Relaxed structures from a DFT study of these cases:
- an O vacancy with added 2 H near the interface of amorphous HfO2 on amorphous SiO2 (model 2)
- an O vacancy near the interface of amorphous HfO2 on amorphous SiO2 (model 2)

They can include metastable forms and reference structures, such as a clean host or a free molecule. Learned potentials proposed many of the starting structures, and made any amorphous part.

A periodic cell (H2Hf40O149Si35, charge +2), relaxed in r2SCAN:
226
Lattice="11 0 0 0 11 0 0 0 24.807" pbc="T T T"
O 3.116 1.666 0.009
Hf 7.699 1.765 0.289
O 4.945 9.4 0.432
O 2.41 9.888 0.443
O 7.236 8.06 0.466
Hf 1.395 0.726 0.65
O 0.723 7.653 0.72
O 8.696 3.335 1.037
Hf 6.656 4.528 1.065
O 5.328 6.17 1.137
Hf 8.632 9.275 1.254
O 4.562 3.832 1.427
Hf 10.517 4.19 1.459
Hf 4.515 1.853 1.612
O 0.276 2.206 1.63
Hf 3.375 5.534 1.601
O 8.235 0.213 1.691
Hf 5.398 8.046 1.806
O 3.369 7.746 1.946
O 6.526 2.211 2.024
O 1.55 4.482 2.142
Hf 1.552 8.693 2.138
O 0.653 10.656 2.23
O 9.88 8.531 2.505
O 2.738 1.254 2.585
O 7.387 5.259 2.684
O 6.814 9.223 2.844
O 5.092 0.279 2.877
O 10.244 5.484 2.986
Hf 7.058 0.381 3.312
Hf 0.669 1.378 3.51
O 3.26 5.652 3.649
O 1.15 7.252 3.603
O 5.41 7.193 3.902
Hf 1.255 5.163 3.992
Hf 10.102 7.3 4.003
O 2.292 9.628 4.155
Hf 3.61 0.184 4.278
O 0.012 3.191 4.375
Hf 7.194 5.525 4.566
O 7.569 1.778 4.682
O 10.207 0.757 4.778
O 8.25 7.296 4.861
O 7.881 10.151 4.903
O 1.985 1.302 5.041
O 4.468 1.89 5.041
O 5.51 4.424 5.022
Hf 6.461 8.612 4.975
O 10.713 8.875 5.27
O 4.955 9.986 5.255
O 8.129 4.07 5.44
Hf 4.251 6.011 5.368
O 10.96 5.967 5.48
Hf 9.459 2.585 5.645
O 2.417 4.528 5.636
Hf 6.187 2.654 5.92
Hf 1.653 8.947 5.931
O 6.241 6.675 6.135
Hf 9.464 10.351 6.096
Hf 2.908 2.722 6.186
O 3.047 7.471 6.218
O 2.814 10.378 6.877
O 6.047 0.897 7.036
O 6.363 8.941 7.027
O 8.914 1.068 7.111
O 4.533 3.11 7.257
O 10.059 3.779 7.255
Hf 0.087 5.57 7.351
O 8.928 8.924 7.537
O 0.318 10.098 7.474
Hf 4.88 10.239 7.483
O 4.395 5.677 7.647
Hf 7.488 7.359 7.703
O 1.833 2.147 7.762
O 7.163 3.246 7.756
O 0.997 7.521 7.751
O 9.418 6.44 8.059
O 1.851 5.017 8.232
Hf 2.989 6.853 8.304
Hf 1.705 0.176 8.62
Hf 7.326 1.213 8.677
Hf 5.399 4.148 8.726
Hf 10.49 8.558 8.738
O 7.043 5.535 8.756
O 3.947 8.614 8.777
Hf 8.751 4.276 8.902
O 3.599 0.55 9.099
O 6.046 10.603 9.129
Hf 1.474 3.398 9.412
O 7.142 8.061 9.488
O 10.767 4.569 9.573
O 5.878 2.336 9.697
O 8.848 2.414 9.659
O 0.563 1.532 9.799
O 3.487 3.424 10.031
O 1.691 9.559 10.031
O 10.245 10.007 10.189
O 8.043 0.123 10.356
O 5.217 5.27 10.437
O 2.911 6.716 10.431
O 10.734 7.409 10.44
Hf 4.464 1.379 10.74
Hf 9.833 0.967 10.826
O 8.65 5.375 10.753
Hf 3.495 8.733 10.804
Hf 6.559 9.593 10.781
Hf 6.839 6.475 10.893
O 5.316 7.958 11.243
O 4.573 10.366 11.249
Hf 10.576 5.401 11.41
Hf 3.506 4.997 11.462
Hf 0.246 8.967 11.713
H 2.245 2.754 11.792
O 7.921 8.079 11.789
O 2.621 1.829 11.992
O 9.976 3.416 11.989
O 5.93 1.296 12.139
O 0.375 0.349 12.254
O 2.152 8.929 12.621
O 8.623 1.366 12.684
O 4.68 4.09 12.817
O 6.524 5.947 12.787
O 0.344 6.975 12.768
O 7.234 10.143 12.854
O 7.401 3.549 13.012
O 9.809 9.331 13.039
Si 7.093 0.774 13.057
Si 1.537 1.108 13.076
Si 8.883 2.974 13.081
Si 8.289 8.853 13.142
Si 6.138 4.527 13.405
O 2.741 5.984 13.388
O 0.385 4.803 13.772
O 2.468 0.129 13.94
Si 1.168 6.216 13.928
O 1.025 2.282 14.038
H 3.425 6.02 14.075
Si 2.352 9.538 14.144
O 9.567 3.101 14.548
O 7.901 8.129 14.508
O 6.89 1.077 14.608
Si 0.14 3.456 14.686
O 3.691 8.873 14.706
O 6.088 4.523 15.021
O 1.107 9.275 15.157
O 1.261 6.767 15.43
O 8.35 5.773 15.672
O 5.884 9.905 15.716
Si 8.462 7.398 15.842
Si 6.052 0.496 15.857
O 4.569 1.156 15.954
O 9.98 7.879 15.992
Si 4.614 8.956 16.031
Si 0.556 8.088 16.138
O 0.61 3.87 16.15
Si 7.162 4.773 16.207
O 5.121 7.46 16.317
O 7.692 3.377 16.809
O 2.62 2.52 17.015
O 7.581 7.811 17.137
O 6.874 0.897 17.183
Si 4.058 1.883 17.327
O 3.77 9.509 17.282
O 6.403 5.493 17.437
Si 1.327 3.343 17.506
Si 6.168 7.073 17.506
O 0.879 8.295 17.696
Si 6.82 2.413 17.778
O 5.254 2.89 17.763
O 0.178 2.516 18.305
O 3.9 0.82 18.528
O 1.858 4.514 18.498
Si 3.581 10.26 18.714
O 5.55 7.481 18.898
Si 0.8 9.101 19.13
O 7.421 2.373 19.247
O 2.07 10.073 19.183
O 10.522 10.09 19.242
O 9.589 4.302 19.554
Si 10.571 3.003 19.739
O 4.551 9.676 19.851
Si 2.024 4.417 20.125
O 8.12 10.921 20.138
Si 5.194 8.262 20.253
Si 8.114 1.506 20.41
O 0.793 8.126 20.414
O 9.015 8.47 20.443
Si 9.434 10.014 20.442
O 9.701 1.873 20.467
O 3.483 3.865 20.536
O 7.823 6.21 20.49
O 0.859 3.401 20.647
Si 9.042 5.184 20.808
O 1.828 5.847 20.794
O 4.235 7.33 21.143
O 6.533 8.523 21.088
Si 7.887 7.665 21.225
O 10.266 6.088 21.288
Si 0.684 6.825 21.371
O 5.93 4.143 21.608
O 7.316 1.908 21.753
Si 4.352 3.961 21.894
O 10.018 10.377 21.902
O 8.532 4.209 21.998
Si 7.169 3.417 22.351
O 4.202 2.486 22.615
O 3.903 5.289 22.732
Si 4.29 6.888 22.704
O 8.229 7.541 22.809
O 0.902 7.106 22.939
O 3.87 10.747 23.195
O 5.777 6.976 23.305
Si 9.979 10.83 23.444
O 3.461 8.072 23.481
Si 4.227 1.262 23.651
O 0.391 0.51 23.834
O 8.818 0.911 23.77
O 6.868 3.271 23.943
Si 7.235 7.031 23.976
Si 3.674 9.482 24.261
Si 0.949 6.475 24.44
O 9.667 9.601 24.468
O 7.666 5.641 24.604
O 5.524 1.209 24.67
O 10.862 5.28 24.701
O 2.406 5.843 24.756

A periodic cell (H2Hf40O149Si35, charge +2), relaxed in r2SCAN:
226
Lattice="11 0 0 0 11 0 0 0 24.807" pbc="T T T"
O 3.127 1.661 0.005
Hf 7.71 1.76 0.28
O 4.951 9.399 0.431
O 2.415 9.882 0.436
O 7.242 8.061 0.467
Hf 1.404 0.726 0.648
O 0.731 7.643 0.715
O 8.709 3.327 1.027
Hf 6.663 4.518 1.069
O 5.34 6.166 1.141
Hf 8.643 9.28 1.237
O 4.565 3.829 1.419
Hf 10.526 4.188 1.442
Hf 4.523 1.85 1.606
O 0.286 2.205 1.626
Hf 3.381 5.533 1.583
O 8.241 0.212 1.689
Hf 5.404 8.045 1.804
O 3.374 7.743 1.938
O 6.535 2.216 2.012
O 1.558 4.484 2.129
Hf 1.558 8.692 2.127
O 0.654 10.655 2.222
O 9.885 8.529 2.49
O 2.745 1.25 2.581
O 7.391 5.23 2.698
O 6.81 9.224 2.846
O 5.102 0.29 2.886
O 10.255 5.487 2.964
Hf 7.066 0.385 3.314
Hf 0.669 1.375 3.508
O 3.266 5.657 3.631
O 1.155 7.258 3.607
O 5.414 7.185 3.904
Hf 1.26 5.166 3.978
Hf 10.101 7.298 3.988
O 2.294 9.637 4.136
Hf 3.615 0.191 4.282
O 0.006 3.187 4.366
Hf 7.2 5.517 4.576
O 7.562 1.781 4.689
O 10.213 0.749 4.789
O 8.248 7.294 4.837
O 7.885 10.151 4.899
O 1.989 1.314 5.033
O 5.509 4.422 5.025
Hf 6.471 8.607 4.971
O 4.473 1.893 5.052
Hf 4.252 6.007 5.35
O 10.707 8.878 5.253
O 4.958 9.979 5.254
O 8.128 4.065 5.467
O 10.945 5.951 5.461
O 2.433 4.537 5.617
Hf 9.465 2.578 5.652
Hf 6.191 2.663 5.943
Hf 1.645 8.954 5.902
O 6.245 6.671 6.145
Hf 9.46 10.341 6.102
Hf 2.914 2.732 6.179
O 3.037 7.472 6.191
O 2.815 10.386 6.848
O 6.042 0.903 7.044
O 6.39 8.95 7.022
O 8.896 1.054 7.114
O 4.526 3.115 7.272
O 10.079 3.739 7.265
Hf 0.05 5.559 7.333
O 0.316 10.134 7.447
Hf 4.885 10.234 7.469
O 8.967 8.883 7.552
O 1.83 2.152 7.747
O 4.381 5.681 7.668
Hf 7.478 7.351 7.721
O 0.958 7.52 7.72
O 7.145 3.264 7.782
O 9.328 6.323 8.021
O 1.824 5.022 8.203
Hf 2.958 6.867 8.252
Hf 1.702 0.204 8.585
Hf 7.327 1.212 8.685
O 3.934 8.617 8.742
Hf 5.348 4.148 8.778
O 6.974 5.543 8.826
Hf 10.536 8.623 8.77
Hf 8.719 4.297 8.91
O 3.595 0.525 9.091
O 6.052 10.588 9.119
Hf 1.447 3.415 9.396
O 7.145 8.055 9.505
O 8.848 2.413 9.648
O 10.739 4.588 9.584
O 5.872 2.326 9.706
O 0.575 1.537 9.801
O 3.453 3.397 10.033
O 1.64 9.522 9.962
O 10.23 10.037 10.219
O 8.022 0.138 10.383
O 2.854 6.734 10.371
O 10.689 7.42 10.427
O 5.179 5.197 10.559
Hf 4.446 1.387 10.72
Hf 9.828 1 10.838
O 8.617 5.364 10.794
Hf 3.47 8.767 10.765
Hf 6.551 9.589 10.779
Hf 6.782 6.467 10.9
O 5.271 7.949 11.193
O 4.565 10.37 11.241
Hf 10.549 5.413 11.427
Hf 3.341 5.118 11.457
Hf 0.216 8.955 11.744
H 2.237 2.739 11.755
O 7.867 8.066 11.818
O 2.643 1.856 12.027
O 10.002 3.343 11.965
O 5.887 1.32 12.166
O 0.366 0.392 12.28
O 2.15 8.963 12.588
O 8.595 1.357 12.689
O 0.315 7.006 12.749
O 6.438 5.961 12.82
O 4.748 3.926 12.929
O 7.19 10.143 12.868
O 7.47 3.603 13.014
O 9.765 9.357 13.032
Si 7.063 0.775 13.059
Si 1.535 1.134 13.1
Si 8.921 2.944 13.086
O 2.683 5.84 13.197
Si 8.254 8.857 13.157
Si 6.234 4.549 13.476
H 4.312 3.416 13.626
O 0.293 4.845 13.739
Si 1.252 6.194 13.83
O 2.472 0.144 13.943
O 1.081 2.342 14.052
Si 2.368 9.544 14.125
O 7.898 8.123 14.526
O 6.882 1.112 14.608
O 9.595 3.063 14.553
Si 0.15 3.504 14.673
O 3.716 8.903 14.681
O 6.13 4.468 15.073
O 1.117 9.276 15.127
O 1.319 6.766 15.34
O 8.361 5.762 15.68
O 5.894 9.929 15.7
Si 8.493 7.39 15.844
Si 6.052 0.516 15.857
O 4.574 1.198 15.941
O 10.017 7.844 15.953
Si 4.635 8.957 16.007
O 0.627 3.929 16.133
Si 0.6 8.047 16.08
Si 7.197 4.77 16.265
O 5.175 7.481 16.31
O 7.723 3.379 16.872
O 2.627 2.556 17.002
O 6.869 0.903 17.189
O 7.633 7.808 17.151
Si 4.054 1.901 17.328
O 3.795 9.509 17.265
Si 1.333 3.385 17.488
O 6.425 5.511 17.466
Si 6.203 7.097 17.51
O 0.904 8.263 17.649
Si 6.818 2.408 17.807
O 5.257 2.898 17.776
O 0.178 2.551 18.273
O 3.885 0.821 18.509
O 1.867 4.539 18.497
Si 3.586 10.254 18.695
O 5.582 7.514 18.897
Si 0.81 9.067 19.083
O 2.074 10.047 19.15
O 10.529 10.054 19.212
O 7.398 2.352 19.28
O 9.577 4.304 19.547
Si 10.572 3.013 19.716
O 4.554 9.689 19.846
Si 2.032 4.416 20.122
O 8.143 10.908 20.138
Si 5.21 8.282 20.254
Si 8.13 1.489 20.42
O 9.714 1.869 20.439
O 0.802 8.097 20.375
Si 9.46 10 20.431
O 3.489 3.852 20.527
O 7.822 6.213 20.503
O 9.032 8.46 20.457
O 0.86 3.402 20.627
Si 9.043 5.183 20.808
O 1.846 5.835 20.817
O 4.255 7.335 21.136
O 6.545 8.539 21.099
Si 7.892 7.668 21.236
O 10.276 6.075 21.284
Si 0.692 6.819 21.361
O 5.941 4.117 21.593
O 7.347 1.89 21.773
Si 4.363 3.95 21.883
O 10.05 10.38 21.887
O 8.539 4.205 21.998
Si 7.181 3.406 22.35
O 4.209 2.478 22.608
O 3.923 5.282 22.717
Si 4.306 6.882 22.694
O 8.24 7.538 22.818
O 0.902 7.12 22.928
O 3.879 10.74 23.189
O 5.79 6.963 23.305
Si 10 10.824 23.433
O 3.476 8.065 23.475
Si 4.236 1.255 23.646
O 0.408 0.509 23.828
O 8.836 0.899 23.77
O 6.873 3.271 23.942
Si 7.245 7.024 23.983
Si 3.682 9.476 24.256
Si 0.957 6.474 24.424
O 9.686 9.592 24.454
O 7.681 5.639 24.619
O 5.534 1.203 24.664
O 10.874 5.274 24.682
O 2.415 5.842 24.737

A periodic cell (H2Hf40O149Si35, charge +2), relaxed in r2SCAN:
226
Lattice="11 0 0 0 11 0 0 0 24.807" pbc="T T T"
O 3.123 1.661 0.016
Hf 7.706 1.76 0.286
O 4.947 9.401 0.439
O 2.413 9.884 0.446
O 7.238 8.063 0.473
Hf 1.399 0.729 0.659
O 0.737 7.644 0.706
O 8.705 3.327 1.034
Hf 6.662 4.519 1.073
O 5.339 6.165 1.151
Hf 8.644 9.279 1.244
O 4.566 3.827 1.424
Hf 10.523 4.189 1.45
Hf 4.52 1.849 1.617
O 0.282 2.204 1.639
Hf 3.379 5.529 1.588
O 8.242 0.212 1.695
Hf 5.402 8.046 1.809
O 3.371 7.737 1.944
O 6.533 2.208 2.022
O 1.55 4.485 2.136
Hf 1.553 8.69 2.124
O 0.651 10.654 2.23
O 9.901 8.528 2.485
O 2.742 1.253 2.598
O 7.392 5.222 2.706
O 6.814 9.224 2.849
O 5.098 0.286 2.895
O 10.251 5.489 2.974
Hf 7.064 0.389 3.319
Hf 0.667 1.37 3.522
O 3.264 5.633 3.638
O 1.163 7.256 3.613
O 5.413 7.191 3.908
Hf 1.251 5.163 3.988
Hf 10.114 7.307 3.993
O 2.295 9.646 4.141
Hf 3.62 0.196 4.299
O 0.004 3.183 4.374
Hf 7.227 5.512 4.584
O 7.559 1.777 4.7
O 10.223 0.744 4.822
O 8.257 7.301 4.82
O 7.896 10.152 4.899
O 5.524 4.427 5.019
Hf 6.489 8.604 4.969
O 1.985 1.318 5.051
O 4.473 1.906 5.053
Hf 4.273 6.007 5.333
O 10.71 8.891 5.258
O 4.973 9.978 5.26
O 8.139 4.058 5.483
O 10.938 5.953 5.472
O 2.405 4.551 5.644
Hf 9.472 2.57 5.675
Hf 1.64 8.978 5.905
Hf 6.196 2.672 5.951
O 6.273 6.675 6.147
Hf 9.448 10.338 6.129
Hf 2.911 2.745 6.181
O 3.044 7.487 6.174
O 2.836 10.407 6.844
O 6.432 8.959 7.019
O 6.025 0.917 7.06
O 8.876 1.046 7.135
O 4.525 3.118 7.27
O 10.104 3.714 7.28
Hf 0.041 5.539 7.344
O 0.332 10.163 7.447
Hf 4.91 10.236 7.462
O 4.371 5.67 7.582
O 9.022 8.853 7.585
Hf 7.497 7.35 7.734
O 0.968 7.528 7.7
O 1.88 2.187 7.789
O 7.13 3.275 7.791
O 9.292 6.254 8.007
Hf 2.978 6.869 8.169
O 1.81 5.059 8.273
Hf 1.718 0.255 8.568
Hf 7.301 1.24 8.718
O 3.944 8.582 8.73
Hf 5.291 4.138 8.796
Hf 10.614 8.67 8.804
Hf 8.689 4.309 8.938
O 6.921 5.541 8.869
O 6.076 10.568 9.11
O 3.599 0.439 9.159
Hf 1.421 3.434 9.474
O 7.159 8.053 9.517
O 10.696 4.578 9.622
O 5.851 2.367 9.744
O 8.828 2.419 9.665
O 0.536 1.542 9.776
O 1.607 9.517 9.912
O 3.441 3.416 10.023
O 10.197 10.028 10.27
O 8.009 0.159 10.412
O 2.687 6.8 10.428
O 10.83 7.408 10.431
O 4.981 5.373 10.464
H 1.706 6.823 10.516
Hf 3.487 8.911 10.73
Hf 4.405 1.388 10.799
O 8.576 5.385 10.81
Hf 6.586 9.599 10.78
Hf 9.83 1.02 10.858
Hf 6.71 6.479 10.887
O 5.22 7.979 11.15
O 4.65 10.395 11.299
Hf 3.325 4.954 11.537
Hf 10.514 5.41 11.477
O 7.823 8.045 11.848
Hf 0.215 9.027 11.805
O 2.757 1.756 11.935
O 9.99 3.331 11.969
O 5.883 1.375 12.236
O 0.409 0.393 12.252
O 2.174 9.036 12.567
O 8.591 1.352 12.711
O 6.307 5.903 12.773
O 0.312 7.059 12.776
O 4.757 3.829 12.896
O 7.171 10.145 12.88
Si 1.652 1.187 12.979
Si 7.06 0.777 13.09
Si 8.938 2.927 13.119
O 7.504 3.626 13.083
O 9.727 9.365 13.055
O 2.648 5.82 13.198
Si 8.22 8.851 13.178
H 4.462 3.036 13.37
Si 6.208 4.511 13.49
O 0.236 4.882 13.716
Si 1.229 6.211 13.841
O 1.161 2.423 13.906
O 2.43 0.188 13.996
Si 2.362 9.596 14.132
O 7.868 8.108 14.54
O 6.914 1.087 14.649
O 9.657 3.013 14.562
Si 0.206 3.494 14.616
O 3.701 8.928 14.692
O 6.084 4.471 15.083
O 1.093 9.257 15.094
O 1.309 6.755 15.359
O 8.329 5.75 15.679
O 5.896 9.911 15.729
Si 6.063 0.496 15.887
O 4.587 1.182 15.95
Si 8.476 7.376 15.855
O 10.001 7.828 15.951
Si 4.62 8.954 16.018
O 0.695 3.927 16.072
Si 0.584 8.047 16.074
Si 7.165 4.762 16.269
O 5.156 7.473 16.315
O 7.7 3.369 16.861
O 2.62 2.515 17.009
O 6.866 0.891 17.225
O 7.618 7.793 17.164
Si 4.055 1.884 17.331
O 3.783 9.499 17.28
Si 1.343 3.387 17.456
O 6.402 5.502 17.476
Si 6.182 7.09 17.517
O 0.888 8.283 17.641
Si 6.806 2.407 17.817
O 5.246 2.894 17.78
O 0.151 2.591 18.228
O 3.901 0.81 18.52
O 1.888 4.535 18.468
Si 3.576 10.25 18.706
O 5.566 7.511 18.904
Si 0.798 9.077 19.08
O 2.059 10.062 19.151
O 10.515 10.062 19.214
O 7.386 2.373 19.291
O 9.563 4.321 19.538
Si 10.562 3.03 19.684
O 4.53 9.68 19.865
Si 2.036 4.417 20.095
O 8.135 10.92 20.142
Si 5.196 8.276 20.263
Si 8.129 1.503 20.418
O 9.713 1.881 20.412
O 0.794 8.102 20.369
Si 9.451 10.01 20.435
O 3.486 3.853 20.526
O 7.814 6.222 20.505
O 9.021 8.471 20.467
O 0.857 3.405 20.589
Si 9.036 5.192 20.806
O 1.839 5.837 20.786
O 4.247 7.326 21.147
O 6.532 8.54 21.106
Si 7.883 7.675 21.241
O 10.272 6.082 21.281
Si 0.691 6.817 21.349
O 5.934 4.116 21.601
O 7.357 1.898 21.779
Si 4.355 3.948 21.885
O 10.045 10.394 21.889
O 8.534 4.215 21.999
Si 7.179 3.412 22.355
O 4.199 2.477 22.613
O 3.912 5.279 22.722
Si 4.298 6.877 22.705
O 8.231 7.542 22.823
O 0.914 7.103 22.919
O 3.873 10.742 23.199
O 5.783 6.956 23.317
Si 9.996 10.827 23.438
O 3.473 8.065 23.486
Si 4.23 1.258 23.654
O 0.406 0.507 23.838
O 8.836 0.905 23.778
O 6.873 3.274 23.948
Si 7.24 7.025 23.989
Si 3.679 9.477 24.264
Si 0.959 6.469 24.42
O 9.678 9.593 24.456
O 7.682 5.643 24.628
O 5.529 1.207 24.671
O 10.872 5.274 24.687
O 2.415 5.834 24.74

A periodic cell (H2Hf40O149Si35, charge +2), relaxed in r2SCAN:
226
Lattice="11 0 0 0 11 0 0 0 24.807" pbc="T T T"
O 3.127 1.666 0.012
Hf 7.714 1.768 0.29
O 4.949 9.399 0.433
O 2.417 9.891 0.446
O 7.245 8.065 0.476
Hf 1.402 0.737 0.655
O 0.737 7.658 0.715
O 8.71 3.337 1.039
Hf 6.663 4.527 1.072
O 5.339 6.174 1.157
Hf 8.642 9.286 1.257
O 4.566 3.838 1.426
Hf 10.524 4.204 1.462
Hf 4.522 1.86 1.612
O 0.287 2.217 1.636
Hf 3.381 5.54 1.602
O 8.247 0.224 1.7
Hf 5.406 8.056 1.811
O 6.536 2.223 2.022
O 3.374 7.75 1.953
O 1.551 4.497 2.149
Hf 1.558 8.703 2.132
O 0.661 10.67 2.234
O 9.908 8.549 2.498
O 2.746 1.271 2.596
O 7.398 5.243 2.695
O 6.817 9.239 2.849
O 5.101 0.299 2.89
O 10.253 5.509 2.986
Hf 7.066 0.406 3.318
Hf 0.674 1.39 3.518
O 1.167 7.274 3.623
O 3.263 5.647 3.652
O 5.416 7.207 3.915
Hf 1.252 5.179 4
Hf 10.118 7.326 4.006
O 2.302 9.661 4.151
Hf 3.625 0.215 4.294
O 0.008 3.202 4.376
Hf 7.226 5.536 4.572
O 7.563 1.799 4.699
O 10.219 0.767 4.808
O 8.255 7.324 4.816
O 7.891 10.172 4.903
O 5.527 4.446 5.011
Hf 6.482 8.624 4.977
O 1.987 1.328 5.053
O 4.471 1.923 5.054
Hf 4.276 6.024 5.347
O 10.716 8.909 5.277
O 4.97 10.003 5.264
O 8.145 4.086 5.468
O 10.942 5.976 5.486
Hf 9.469 2.595 5.67
O 2.397 4.559 5.658
Hf 6.194 2.693 5.946
Hf 1.654 8.991 5.914
O 6.281 6.685 6.149
Hf 9.45 10.373 6.116
Hf 2.906 2.754 6.193
O 3.056 7.508 6.194
O 2.831 10.413 6.875
O 6.409 8.966 7.024
O 6.031 0.935 7.055
O 8.889 1.072 7.135
O 4.529 3.142 7.265
O 10.087 3.747 7.281
Hf 0.056 5.561 7.358
O 0.334 10.176 7.474
Hf 4.905 10.263 7.479
O 4.382 5.691 7.572
O 8.993 8.893 7.569
Hf 7.489 7.363 7.737
O 0.986 7.546 7.719
O 1.863 2.201 7.794
O 7.146 3.284 7.776
O 9.324 6.322 8.036
Hf 3.003 6.886 8.204
O 1.824 5.079 8.287
Hf 1.757 0.266 8.607
Hf 7.288 1.261 8.714
Hf 10.589 8.685 8.747
Hf 5.296 4.16 8.796
O 3.953 8.608 8.775
Hf 8.7 4.307 8.927
O 6.955 5.542 8.87
O 3.636 0.525 9.138
O 6.089 10.586 9.103
Hf 1.434 3.449 9.479
O 7.124 8.063 9.51
O 10.707 4.622 9.604
O 5.866 2.4 9.742
O 8.824 2.436 9.694
O 0.523 1.56 9.786
O 3.442 3.433 10.012
O 1.637 9.565 9.975
O 10.201 10.013 10.242
O 8.017 0.148 10.389
O 4.97 5.438 10.409
O 2.718 6.814 10.436
O 10.831 7.432 10.413
H 1.748 6.811 10.548
Hf 9.816 0.971 10.819
Hf 4.424 1.44 10.849
O 8.595 5.354 10.833
Hf 3.494 8.89 10.789
Hf 6.573 9.606 10.773
Hf 6.706 6.476 10.907
O 5.248 7.995 11.223
O 4.639 10.41 11.26
Hf 10.513 5.642 11.364
Hf 3.434 4.877 11.618
O 7.881 8.021 11.817
Hf 0.243 9.09 11.806
O 2.695 1.642 11.87
O 10.028 3.204 11.99
O 5.961 1.299 12.18
O 0.367 0.366 12.253
H 10.956 3.127 12.313
O 2.172 9.107 12.612
O 8.617 1.282 12.747
O 4.752 3.779 12.673
O 6.36 5.844 12.755
O 0.352 7.116 12.77
O 7.173 10.086 12.884
Si 1.622 1.168 12.963
O 7.504 3.572 12.993
O 9.737 9.366 13.05
Si 7.07 0.708 13.104
Si 8.88 2.846 13.192
O 2.658 5.837 13.207
Si 8.243 8.811 13.163
Si 6.101 4.39 13.359
O 1.051 2.495 13.741
O 0.19 4.926 13.746
Si 1.242 6.226 13.832
O 2.321 0.243 14.087
Si 2.322 9.639 14.189
O 7.887 8.072 14.523
O 9.651 3.027 14.583
Si 0.199 3.54 14.638
O 6.915 1.044 14.653
O 3.69 9.003 14.705
O 6.052 4.354 14.97
O 1.06 9.252 15.137
O 1.315 6.755 15.359
O 8.281 5.694 15.618
Si 8.454 7.308 15.836
O 5.922 9.873 15.759
Si 6.078 0.461 15.909
O 4.594 1.115 15.992
O 9.985 7.747 15.972
Si 4.61 8.96 16.027
O 0.739 3.888 16.082
Si 0.562 8.017 16.093
Si 7.093 4.703 16.163
O 5.099 7.46 16.293
O 7.674 3.345 16.806
O 2.632 2.466 17.036
O 7.58 7.714 17.137
O 6.895 0.869 17.233
O 3.772 9.496 17.289
Si 4.071 1.842 17.36
O 6.308 5.439 17.363
Si 1.37 3.352 17.482
Si 6.131 7.026 17.472
O 0.866 8.258 17.659
Si 6.823 2.393 17.805
O 5.257 2.857 17.8
O 0.164 2.571 18.241
O 1.907 4.514 18.478
O 3.913 0.787 18.567
Si 3.571 10.228 18.723
O 5.54 7.428 18.883
Si 0.789 9.067 19.09
O 2.05 10.05 19.157
O 10.512 10.059 19.22
O 7.435 2.384 19.268
O 9.596 4.311 19.55
Si 10.581 3.013 19.701
O 4.522 9.618 19.86
Si 2.049 4.409 20.108
O 8.135 10.919 20.143
Si 5.189 8.211 20.238
Si 8.139 1.503 20.414
O 9.727 1.87 20.432
O 0.792 8.098 20.384
Si 9.446 10.004 20.439
O 3.503 3.86 20.537
O 7.831 6.199 20.498
O 9.021 8.463 20.461
O 0.881 3.385 20.601
Si 9.053 5.178 20.813
O 1.835 5.829 20.792
O 4.246 7.279 21.146
O 6.527 8.496 21.069
Si 7.886 7.656 21.228
O 10.275 6.077 21.303
Si 0.694 6.814 21.361
O 5.945 4.131 21.611
O 7.349 1.901 21.764
Si 4.367 3.951 21.898
O 10.038 10.382 21.896
O 8.549 4.202 22.004
Si 7.186 3.41 22.354
O 4.217 2.475 22.613
Si 4.296 6.87 22.713
O 3.917 5.269 22.751
O 8.225 7.543 22.814
O 0.92 7.106 22.929
O 3.878 10.743 23.197
O 5.779 6.969 23.325
Si 9.991 10.828 23.44
O 3.47 8.069 23.477
Si 4.239 1.257 23.654
O 0.402 0.507 23.84
O 8.834 0.911 23.774
O 6.879 3.272 23.947
Si 7.24 7.032 23.988
Si 3.679 9.478 24.26
Si 0.961 6.479 24.433
O 9.671 9.601 24.465
O 7.677 5.645 24.618
O 5.535 1.206 24.675
O 10.873 5.286 24.701
O 2.416 5.847 24.756
